Simulation summary

## gas-phase reaction Al2(CH3CH(CH2)CH3)6 → 2 Al(CH3CH(CH2)CH3)3
rev-vdW-DF2//PBE0-D3(BJ) results
remark: not checked against measurements
dissociation enthalpy at 298 K: 60.2 kJ/mol

## As dangling bond (backed by two Ga) with added Cl near the interface of Al2O3 on As-terminated GaAs(001), interface 1 (Al2O3 on the upper As-terminated GaAs(001) face), 0.7 Å into the GaAs
HISS results
remark: one site in one model; the site was built around H, so may be tight; a lower structure may be missing; the passivant doesn't stay bonded at the defect; the defect moves or rebonds away from this site; not checked against measurements
passivation reaction energy (negative if exothermic) exchanging atoms with Cl2 molecules (Fermi level at mid-gap of GaAs): -2.31 eV
passivation reaction energy (negative if exothermic) from HCl, releasing 1/2 H2 (Fermi level at mid-gap of GaAs): -1.30 eV

## CH3CH2C(O)CCHCCHCH* → CH3CH2C(O)CCHC* + C2H2* on Mo(110)
harmonic transition-state theory on optB88-vdW//rev-vdW-DF2 results
remark: the same calculation in rev-vdW-DF2 missed its lab check on barriers; the barrier may be too low, as DFT didn't follow the whole path
log10 of the forward rate constant in s⁻¹ (200 °C): 6.8
log10 of the forward rate constant in s⁻¹ (300 °C): 7.9
log10 of the forward rate constant in s⁻¹ (400 °C): 8.7
log10 of the backward rate constant in s⁻¹ (300 °C, per site at unit coverages): 2.3

## gaseous RuOF4, name: tetrafluorooxoruthenium
ωB97X-D3(BJ) results
Hirshfeld charge on the Ru atom: 1.00 e
Hirshfeld charge on the O atom: -0.11 e
Hirshfeld charge on each F atom: -0.22 e

## OH-terminated amorphous HfO2 (6.7 OH nm⁻²), 1,2,4-triazole adsorbed, 1.19 nm² surface unit cell
r2SCAN+rVV10 results
remark: not checked against measurements; one patch of a glass that a learned potential made
molecular adsorption energy (negative if bound): -1.50 eV

## low-density amorphous InGaZnO4 (5.24 g/cm³), In atom (bonded to 4 O; 2.72 Å from the defect) at an O vacancy holding two H (charge 0; as two H on metals; the missing O was bonded to 1 In, 1 Ga and 1 Zn; nearest metals Ga at 1.7 Å, Zn at 1.8 Å, In at 2.7 Å, Zn at 2.8 Å and In at 3.5 Å)
r²SCAN results
remark: such values missed their lab check, which had only other elements; a learned potential made the glass
quadrupole coupling C_Q of ¹¹⁵In: 500 MHz
field-gradient asymmetry η: 0.30

## TiN(111), with a full layer of O in the places of the next N, and H on one O in three, reaction O-H* + HfCp2Me2 → O-Hf(C5H5)Me2* + CpH (HfCp2Me2 = bis(cyclopentadienyl)dimethylhafnium), 0.93 nm² cell, gas at 10 Pa
transition-state theory on r2SCAN+rVV10 results
remark: this method missed its lab check on sticking probabilities; a lower path may exist; a structure isn't fully relaxed; crowded by its periodic images; the path was followed in a higher electronic state; the saddle may be that of another motion; with estimated vibrations
log10 of the net rate per site in s⁻¹, ignoring competing reactions (150 °C): -11.0
log10 of the net rate per site in s⁻¹, ignoring competing reactions (250 °C): -9.2
log10 of the net rate per site in s⁻¹, ignoring competing reactions (350 °C): -7.9
log10 of the net rate per site in s⁻¹, ignoring competing reactions (450 °C): -7.0

## OsLaSi3 (I4mm), r²SCAN geometry
PBEsol + Boltzmann transport with a constant mean free path results
remark: not checked against measurements
transverse orbital magnetoresistance Δρ/ρ (averaged over three axes, with field times mean free path at 100 T nm): 0.62 %
transverse orbital magnetoresistance Δρ/ρ (averaged over three axes, with field times mean free path at 1000 T nm): 25 %
longitudinal orbital magnetoresistance Δρ/ρ (averaged over three axes, with field times mean free path at 100 T nm): 0.20 %
longitudinal orbital magnetoresistance Δρ/ρ (averaged over three axes, with field times mean free path at 1000 T nm): 6.8 %

## [Fe(C3H2O4)(H2O)4]+ in water, octahedral, sextet, ligand bound by 2 carboxyl O; ligand, in any protonation state: malonate
ωB97M-V/SMD//B3LYP-D4 with no outer waters results
HOMO energy: -10.260 eV
LUMO energy (may be a diffuse state): -1.743 eV
continuum solvation energy: -487.5 kJ/mol
dipole moment (about the center of mass): 24.26 D

## amorphous In-Ga-Zn-O (In:Ga:Zn = 3:1:2), Ga atom (neighbours O at 1.94, 1.99, 1.99, 2.11 and 2.13 Å; H at 1.71 Å; nearest metal Ga at 2.87 Å; 1.71 Å from the defect) at an O vacancy holding two H (charge 0; as two H on metals; the missing O was bonded to 2 In and 1 Ga; nearest metals In at 1.8 Å, Ga at 2.1 Å, In at 2.4 Å, Ga at 3.1 Å and Zn at 3.4 Å)
r²SCAN results
remark: not checked against measurements; a learned potential made the glass; includes a lasting rearrangement of the glass; with the core hole its sign may differ
initial-state Ga 1s binding-energy shift (relative to its element's mean in the defect-free film): 0.00 eV
initial-state Ga 1s binding-energy shift (relative to the same atom without the defect): 0.14 eV

## bare RuAl (110) substrate, F atom (in F4W; bonded to W, and to Ru of the surface) of reacted WF6 (split into F4W (on Al and Ru) and 2 × F (on Al and Ru)), at a coverage of 1.00/nm²
r2SCAN ΔSCF on r2SCAN+rVV10 geometries results
remark: not checked against measurements; other products may be lower
core-level F 1s binding-energy shift (relative to F bonded to W in gaseous WF6, after adding the adsorbate-free surface's work function): -3.88 eV
initial-state part of the F 1s shift (relative to F bonded to W in gaseous WF6, after adding the adsorbate-free surface's work function): -0.96 eV
final-state (screening) part of the F 1s shift (relative to F bonded to W in gaseous WF6, after adding the adsorbate-free surface's work function): -2.92 eV

## diamond cubic Si (Fd-3m), Au on Si's site next to interstitial F, net spin 1 μB at charge +1 and 2 μB at charge 0
HISS results
remark: it has rearranged away from the named sites; the spin is unsure; from an extrapolated curve; such barriers missed their lab check, and real ones can be far lower
classical capture barrier from the configuration-coordinate curves (electron capture at charge +1): 2.45 eV
classical capture barrier from the configuration-coordinate curves (hole capture at charge 0): 0.25 eV

## Si3N4, struck N lattice atom, β-phase Si3N4, 46.9 eV primary knock-on atom from a site off the C_3 axes, 3-fold coordinated by Si, 182-atom simulation cell at 0 K, launched roughly 3° off the direction that compresses one of its bonds, 3° from head-on with a bonded neighbour, 90° to the c-axis, aimed to miss the Si atom 1.7 Å ahead by 0.1 Å, one run
r2SCAN molecular dynamics results
kinetic energy of the struck atom (at 293.87 fs): 0.30 eV

## OH-terminated amorphous SiO2 (4.1 OH nm⁻²), reaction Ru(tmm)(CO)3 → Ru(tmm)(CO)2* + CO (Ru(tmm)(CO)3 = tricarbonyl(trimethylenemethane)ruthenium) at a full inhibitor layer of trimethoxy(propyl)silane (bound by Si(nPr)(OMe)3 + H* → SiC5H13O2* + CH4O; 2.8 per nm²), less one molecule per cell,, 1.45 nm² supercell, gas pressure 10 Pa
transition-state theory on HSE06-D3(BJ)//r2SCAN+rVV10 results
remark: not checked against measurements; an unconfirmed saddle; one patch of a glass that a learned potential made; the separated products may be too high; the slab has a lower form; with estimated vibrations
log10 of the net rate per site in s⁻¹, ignoring competing reactions (150 °C): -15.6
log10 of the net rate per site in s⁻¹, ignoring competing reactions (250 °C): -13.0
log10 of the net rate per site in s⁻¹, ignoring competing reactions (350 °C): -11.2

## Pd_6 adsorbed on the (2×2) O(hcp)/Ru(0001) surface at 0.25 ML O coverage, most stable configuration found, no reaction with the surface
RPBE results
remark: the same calculation in r2SCAN+rVV10 missed its lab check; a larger cell may hold a lower, longer shape; rests on an intact structure that is metastable against reacting with the surface; this method wrongly makes the bulk metal magnetic
energy per atom relative to the bulk metal: 0.40 eV

## a-GeSe2, reaction Se-Se + HF → Se-F + H-Se of one molecule with one Se-Se bond, at one 2.31 Å bond picked as typical, with the attacked Se bonded to 1 Se and 1 Ge, and the leaving Se to 1 Se and 1 Ge at an angle of 100° to the bond
r2SCAN+rVV10 results
remark: a learned potential made the glass; the attacked bond doesn't fully break
calculated gap of the cell at Γ (at the transition state): 0.99 eV
calculated gap of the cell at Γ (in the product): 0.98 eV

## beta-Ga2O3 (C2/m), Fe on Ga's site next to interstitial H, charge +1, at a 6-fold site of Ga, Cs symmetry, local vibrational mode: the 3rd highest of 3, a bend or wag of H across its bond to O
HSE06 at r2SCAN's lattice results
harmonic wavenumber: 1354 cm-1

## gaseous NH2I, name: iodoamine
B2GP-PLYP-D3(BJ)//ωB97X-D3(BJ) results
vertical ionization energy: 9.24 eV

## Sc-doped wurtzite AlN (16.7% of cations replaced), dopants in full columns along [0001], stress: 0, cell: Al40Sc8N48, polarization switching: homogeneous, path: via layered hexagonal
HSE06 on r2SCAN+rVV10 geometries results
calculated band gap (at the transition state): 3.08 eV

## a free-standing (001) film of 6 cation layers cut from polar orthorhombic (Pca21) ZrO2, polar axis c, with 3 H2O taken up on each face and 1 × (H⁺ taken off on the positive face and H⁺ added on the negative face) per 27 Å² cell
PBEsol on r2SCAN+rVV10 geometries results
remark: not checked against measurements
surface energy (mean of both faces, relative to the crystal and free H2O at 0 K): -0.64 J/m²
energy relative to the bulk monoclinic (P21/c) phase and free H2O at 0 K: -125.3 meV per cation
energy of the crystal that it was cut from relative to the bulk monoclinic (P21/c) phase: 52.3 meV per cation

## gaseous RhI2⁻, triplet, anion of: rhodium diiodide
ωB97X-D3(BJ) results
Rh-I distance (center to ligand): 2.599 Å
I-Rh-I angle: 180 degrees

## zinc-blende GaP (F-43m), vacancy of P, charge +2, spin 1/2, about C3v symmetry, nucleus: Ga with 4 P at 2.35 to 2.39 Å, 3.66 Å from the atom with the most spin, mean of 3 alike
r2SCAN on HSE06 geometries results
remark: this charge is never the stable one
net spin on the atom (in its Voronoi cell): 0.005 electrons

## amorphous In-Ga-Zn oxide (In:Ga:Zn = 2:1:3), O atom (bonded to 2 In and 1 Zn at 1.96 to 2.21 Å), defect-free, quenched sample 1
LAK on r2SCAN geometries results
remark: such values missed their lab check; a learned potential made the glass
quadrupole coupling C_Q of ¹⁷O: 4.64 MHz

## amorphous In-Ga-Zn oxide (In:Ga:Zn = 2:1:1), Ga atom (bonded to 4 O; 3.75 Å from the defect) at an O vacancy (charge +2; the missing O was bonded to 3 In and 1 Zn; nearest metals In at 2.2 Å, In at 2.2 Å, In at 2.4 Å, Zn at 2.9 Å and In at 3.6 Å)
HSE06 on r2SCAN geometries results
remark: such values missed their lab check; a learned potential made the glass; includes a lasting rearrangement of the glass
quadrupole coupling C_Q of ⁷¹Ga: -9.2 MHz